We ran r2SCAN+U on Li3V2O5 (C2/c) and found that its formation energy is -2.45 eV/atom. When iron tetrapolyvanadate (C2/m) is calculated with r2SCAN+U, the formation energy is -2.08 eV/atom.